Crystal & Symmetry & System & Functional & Remark & Result \\
\hline
Al2PSb & P3m1 & - & DFT (PBEsol) & - & lowest optical phonon at the zone centre (negative if imaginary) 63.63 cm⁻¹ \\
CaFe2PbO6 & P4/mmm & - & PET-OMat-S (machine-learned potential) & without LO-TO splitting & highest zone-center phonon frequency 543 cm⁻¹ \\
Eu2Mn5Al12 & R-3m & - & PBE+U & - & calculated gap between filled and empty bands at the mesh's k-points, which can be wider than the band gap (0 if under 0.1 eV) 0.00 eV \\
HfZr4N5 & R-3m & - & PET-MAD-S 1.6 (machine-learned potential) & - & formation energy -1.97 eV per atom \\
WReSe2Te2 & P3m1 & - & rev-vdW-DF2 & - & density 9.539 g/cm³; mean distance to the nearest neighbour 2.603 Å; lattice constant a 3.409 Å; lattice constant c 13.55 Å; mean distance from the Re site to its 6 nearest neighbours 2.630 Å \\
SnSiO4 & R-3m & - & SevenNet-0+D3(BJ) (machine-learned potential) & - & volume 22.3 Å³ per atom \\
CsAuF2 & R-3m & - & mBJ & - & mean electron effective mass 0.62 electron masses \\
ZrSi7C8 & P3m1 & - & PET-OMAD-S (machine-learned potential) & - & lowest optical phonon at the zone centre (negative if imaginary) 16.02 cm⁻¹ \\
VWS2Se2 & - & atomically thin sheet, ΔL/L0 = +4% along the in-plane direction orthogonal to a shortest lattice vector, other dimensions clamped & DFT (PBE) & - & calculated band gap 0.00 eV \\
CoVSi2 & P21 & - & WC & doubtful: it includes the strain energy of another functional's geometry & formation energy -0.50 eV per atom \\
SnC3O8 & P3m1 & - & revPBE+D3(BJ) & doubtful: it includes the strain energy of another functional's geometry & formation energy -0.52 eV per atom \\
ScInAl2O6 & R3 & - & SevenNet-l3i5 (machine-learned potential) & - & formation energy -2.73 eV per atom \\
TiNbO4 & I-4m2 & uniaxially strained by +4.5% along [001], zero transverse strain & DFT (PBEsol) & - & density of states within about 0.2 eV of the Fermi level 0.620 states/eV per atom; spin polarisation near the Fermi level 74.52 %; largest spin moment on one atom 0.466 μB; energy relative to the unstrained cell 10.73 meV/atom; uniaxial stress, positive in tension 6.781 GPa \\
HfVCo7 & Cmme & - & DFT (PBE) & - & net magnetic moment 0.79 μB per atom \\
FePtGe2 & P21 & +1.2% biaxial strain parallel to (001) & DFT (PBE) & - & longest distance from Fe to its first shell of neighbours 2.739 Å; strain normal to the (001) plane -1.839 % \\
Zn3S2Se & P3m1 & +1.2% biaxial strain parallel to (0001) & MACE-MPA-0 (machine-learned potential) & - & volume 21.7 Å³ per atom \\